{"formula": "bare amorphous InGaZnO4", "case": "N atom (in C2H8NSi; bonded to 2 C and Si, and to Zn of the surface) of reacted SiH3(NMe2) (split into C2H8NSi (on O and Zn) and H (on Ga)), coverage 0.86 per nm²", "xc": "PBEsol ΔSCF on r²SCAN+rVV10 geometries", "remark": "its lab check passed, but had no case like this; one small patch, and a learned potential made the glass; other products may be lower", "N 1s BE (vs. E_vac of the adsorbate-free surface, one-point calibration to experiment) [eV]": 405.59}
{"formula": "clean Rh(111)", "case": "F atom (bonded to 3 Rh of the surface) of the adsorbed product of the step MoF6 → MoF5* + F*, coverage 1.01 per nm²", "xc": "PBEsol ΔSCF on r²SCAN+rVV10 geometries", "remark": "its lab check passed, but had no case like this; the product may have lower forms", "F 1s core-level binding energy relative to EF (calibrated against one experimental peak) [eV]": 682.83}
{"formula": "a free-standing (001) film of 6 cation layers cut from tetragonal (P42/nmc) HfO2", "case": "indexed on a 3.6 × 3.6 × 5.2 Å cell, with 2 HF taken up on each face per 25 Å² cell", "xc": "r²SCAN+rVV10", "remark": "not checked against measurements; it may have no barrier to the lower form; sensitive to the arrangement of H; only metastable", "abs(E_vac(top face) − E_vac(bottom face)) [eV]": 0.02, "IP − IP_bare (each from the bulk valence band edge and averaged over both faces) [eV]": -0.40}
{"formula": "interstitial H at the (211) twin grain boundary in C11b MoSi2", "case": "most stable site, one solute atom per 0.85 nm²", "xc": "r2SCAN", "nearest Mo neighbour distance from the H solute [Å]": 1.94, "nearest Si neighbour distance from the H solute [Å]": 2.35, "net atomic charge of the H solute (Bader) [e]": -0.31, "Voronoi cell volume of the H solute [Å³]": 9.6}
{"formula": "the aqueous equilibrium [In(H2O)6]³⁺ + Br⁻ ⇌ [InBr(H2O)5]²⁺ + H2O", "xc": "DLPNO-CCSD(T)/CBS//B3LYP-D4 plus ωB97M-V/SMD solvation with no outer waters", "remark": "the same calculation in ωB97M-V/SMD missed its lab check; the method's mean absolute error on like measurements is 9.5 log units", "log10 of the association constant at 25 °C": 13.2}
{"formula": "gaseous XeF3⁻", "case": "singlet, anion of: xenon trifluoride", "xc": "ωB97X-D3(BJ)", "harmonic frequency 1 of 6 (lowest to highest) [cm^-1]": 94, "harmonic frequency 2 of 6 (lowest to highest) [cm^-1]": 202, "harmonic frequency 3 of 6 (lowest to highest) [cm^-1]": 220, "harmonic frequency 4 of 6 (lowest to highest) [cm^-1]": 238, "harmonic frequency 5 of 6 (lowest to highest) [cm^-1]": 453, "harmonic frequency 6 of 6 (lowest to highest) [cm^-1]": 507}
{"formula": "low quartz (silica)", "case": "pair made of a nitrogen atom occupying an oxygen lattice site and hydrogen in an interstitial position (N_O–H_i), charge +1, spin 1/2, about C1 symmetry, nucleus: O with 2 Si at 1.59 to 1.63 Å, 2.64 Å from the atom with the most spin", "xc": "DD-PBE0 on HSE06 geometries", "¹⁷O A_iso [MHz]": -9.64, "anisotropic ¹⁷O hyperfine coupling constant b (A∥ = a + 2b) [MHz]": -4.96, "quadrupolar coupling constant χ of oxygen-17 [MHz]": -5.22, "spin-up minus spin-down electron count in the atom's Voronoi cell [electrons]": 0.025}
{"formula": "amorphous In-Ga oxide (In:Ga = 3:1)", "case": "In atom (neighbours O at 2.04, 2.14, 2.22 and 2.23 Å; nearest metal Ga at 3.17 Å; 1.97 Å from the defect) with the most spin in its sphere at an O vacancy (charge +1; the missing O was bonded to 4 In; nearest metals In at 2.0 Å, In at 2.3 Å, In at 2.6 Å, In at 3.4 Å and In at 3.9 Å)", "xc": "HSE06 on r²SCAN geometries", "remark": "a learned potential made the glass; it may ionize in a larger cell; this form is never the stable one in HSE06", "s-orbital spin population in the atom's PAW sphere [electrons]": 0.077, "p-orbital spin population in the atom's PAW sphere [electrons]": 0.060, "net spin of d character in the atom's projector augmented-wave sphere [electrons]": 0.010}
{"formula": "O-covered Mo(110) (0.50 ML, threefold sites, 2×1)", "case": "F atom (in C2F3O2; bonded to C; one of 3 alike) of reacted CF3COOH (split into C2F3O2 (on Mo) and H (on Mo)), coverage 0.89 per nm²", "xc": "r²SCAN ΔSCF on r²SCAN+rVV10 geometries", "remark": "its lab check passed, but had no case like this; other products may be lower", "F 1s core-level binding energy relative to EF (calibrated against one experimental peak) [eV]": 688.06}
{"formula": "wz-Al0.67Sc0.33N with a cation-site Y concentration of 16.7%", "case": "stress-free, one quasi-random Al24Sc16Y8N48 cell", "xc": "r²SCAN+rVV10", "longitudinal acoustic velocity along c (open circuit) [km/s]": 7.79}
{"formula": "oxygen vacancy (V_O) in the vicinity of the SiO2/Si(111) interface", "case": "3.8 Å into the amorphous SiO2 from interface 2, at a site bonded to 2 Si", "xc": "HSE06", "remark": "one site in one model; shallow levels aren't counted", "charge state of lowest formation energy over the whole Si band gap [e]": 0.00}
{"formula": "loss of one H atom from adsorbed CH2CO to the Ir(111) surface, leaving CHCO* and H*", "xc": "r²SCAN+rVV10//rev-vdW-DF2", "remark": "not checked against measurements", "reaction energy relative to isolated adsorbed species, without coadsorbate interactions [eV]": -0.17}
{"formula": "oxygen vacancy (V_O) in amorphous indium gallium zinc oxide with In:Ga:Zn = 3:1:1", "case": "Fermi level at the conduction band minimum, against ½O2", "xc": "HSE06", "remark": "a learned potential made the glass; not checked against measurements", "sample-to-sample standard deviation of the sum of the lowest formation energy and the long-range migration barrier, charge state +2 [eV]": 0.27}
{"formula": "reaction producing In(OH)3(H2O) plus ZnCl(OH)(H2O)2 from Zn(OH)(OIn(OH)2(H2O))(H2O)2 and HCl in aqueous medium", "case": "undissociated molecules at 1 mol/L in pure water, no explicit solvent", "xc": "DLPNO-CCSD(T)/CBS//B3LYP-D4 plus ωB97M-V/SMD solvation", "remark": "checked against only a few measurements", "Gibbs free energy of reaction at 25 °C [kJ/mol]": -48.4}
{"formula": "gas-phase ion-pair formation e⁻ + iPr-fmd → (CH3)2CHNCNCH(CH3)2⁺ + H⁻ + e⁻", "case": "parent molecule: the neutral radical of the N,N'-diisopropylformamidinato ligand", "xc": "r²SCAN-D4//ωB97X-D3(BJ)", "remark": "not checked against measurements", "thermochemical threshold at 0 K [eV]": 8.90}
{"formula": "three-coordinate N bonded to three Ge atoms in place of a dangling-bond Ge near the Al2O3/Ge(001) boundary", "case": "0.5 Å into the Ge from interface 2, the lower (001) face of Ge against Al2O3", "xc": "HSE06", "remark": "one site in one model; this method missed its lab check", "defect level (0/-1) above EV of germanium [eV]": 0.59, "defect level (-1/-2) above EV of germanium [eV]": 0.66}